Computed values

Crystal & System & Theory & Remark & ΔG⦵ at 25 °C [kJ mol⁻¹] \\
\hline
aqueous conversion of [NbO(C2O4)(OH)2(H2O)]⁻ (distorted octahedral, singlet, ligand bound by 2 carboxyl O) to [NbO(C2O4)(OH)2]⁻ (square pyramidal, singlet, ligand bound by 2 carboxyl O) & balanced by liquid water; ligand, in any protonation state: oxalate & r2SCAN-D4/SMD//B3LYP-D4 with no outer waters & not checked against measurements & 8.2 \\
aqueous conversion of [Pb(NH3)3(H2O)2]²⁺ (roughly square pyramidal, singlet) to [Pb(NH3)3(H2O)]²⁺ (seesaw, singlet) & balancing H2O in the liquid state & LC-ωPBE-D3(BJ)/SMD//B3LYP-D4 with no outer waters & not checked against measurements & -7.2 \\
aqueous conversion of [Zn(CH2N5)2(H2O)4] (octahedral, singlet, ligand bound by 2 ring N) to [Zn(CH2N5)2(H2O)2] (tetrahedral, singlet, ligand bound by 2 ring N) & balanced by liquid water; ligand, in any protonation state: 5-aminotetrazolate & PBE0-D3(BJ)/SMD//B3LYP-D4 with no outer waters & not checked against measurements & -12.0 \\
aqueous conversion of [As(C3H2O4)(OH)4]⁻ (trigonal bipyramidal, singlet, ligand bound by 1 carboxyl O) to [AsO2(C3H3O4)(OH)]⁻ (tetrahedral, singlet, ligand bound by 1 carboxyl O, protonated at carboxyl O) & balanced by liquid water; ligand, in any protonation state: malonate & r2SCAN-D4/SMD//B3LYP-D4 with no outer waters & not checked against measurements & 11.0 \\
aqueous conversion of [Ti(C6H6NO6)(OH)(H2O)] (distorted octahedral, singlet, ligand bound by 1 amine N and 3 carboxyl O) to [Ti(C6H6NO6)(OH)(H2O)2] (pentagonal bipyramidal, singlet, ligand bound by 1 amine N and 3 carboxyl O) & balanced by liquid water; ligand, in any protonation state: nitrilotriacetate & LC-ωPBE-D3(BJ)/SMD//B3LYP-D4 with no outer waters & not checked against measurements & 25.9 \\
aqueous conversion of [Fe(CN)(H2O)5]²⁺ (octahedral, sextet, ligand bound by 1 C) to [Fe(HCN)(OH)(H2O)5]²⁺ (pentagonal bipyramidal, sextet, ligand bound by 1 N, protonated at C) & balanced by liquid water; ligand, in any protonation state: cyanide & LC-ωPBE-D3(BJ)/SMD//B3LYP-D4 with no outer waters & not checked against measurements & 21.4 \\
the aqueous conversion of [GeCl(H2O)2]⁺ (trigonal pyramidal, singlet) to [GeCl(H2O)4]⁺ (square pyramidal, singlet) & balanced by liquid water & PBE0-D3(BJ)/SMD//B3LYP-D4 with no outer waters & not checked against measurements & 21.1 \\
aqueous conversion of [Fe(C5H7O2)(OH)(H2O)3]⁺ (octahedral, sextet, ligand bound by 2 carbonyl O) to [Fe(C5H7O2)(OH)(H2O)2]⁺ (trigonal bipyramidal, sextet, ligand bound by 2 carbonyl O) & balanced by liquid water; ligand, in any protonation state: acetylacetonate & ωB97M-V/SMD//B3LYP-D4 with no outer waters & not checked against measurements & 11.3 \\
aqueous conversion of [Cd(C2H7NO)(H2O)4]²⁺ (octahedral, singlet, ligand bound by 1 alcohol OH and 1 amine N, protonated at coordinated alcohol O) to [Cd(C2H7NO)(H2O)5]²⁺ (octahedral, singlet, ligand bound by 1 amine N, protonated at alcohol O) & balanced by liquid water; ligand, in any protonation state: ethanolamine & PBE0-D3(BJ)/SMD//B3LYP-D4 with no outer waters & not checked against measurements & 15.0 \\
aqueous conversion of [Zr(C2O4)(OH)3(H2O)]⁻ (distorted octahedral, singlet, ligand bound by 2 carboxyl O) to [Zr(C2O4)(OH)3(H2O)2]⁻ (pentagonal bipyramidal, singlet, ligand bound by 2 carboxyl O) & balanced by liquid water; ligand, in any protonation state: oxalate & PBE0-D3(BJ)/SMD//B3LYP-D4 with no outer waters & not checked against measurements & 29.9 \\
aqueous conversion of [AsO2(C2H3O2)(OH)]⁻ (distorted tetrahedral, singlet, ligand bound by 1 carboxyl O) to [AsO(C2H3O2)(OH)3]⁻ (trigonal bipyramidal, singlet, ligand bound by 1 carboxyl O) & balanced by liquid water; ligand, in any protonation state: acetate & LC-ωPBE-D3(BJ)/SMD//B3LYP-D4 with no outer waters & not checked against measurements & 10.1 \\
the aqueous conversion of [Cu(C3H10N2)(H2O)]⁺ (distorted trigonal planar, singlet, ligand bound by 2 amine N) to [Cu(C3H10N2)(H2O)2]⁺ (tetrahedral, singlet, ligand bound by 2 amine N) & balanced by liquid water; ligand, in any protonation state: 1,3-diaminopropane & PBE0-D3(BJ)/SMD//B3LYP-D4 with no outer waters & not checked against measurements & 9.1 \\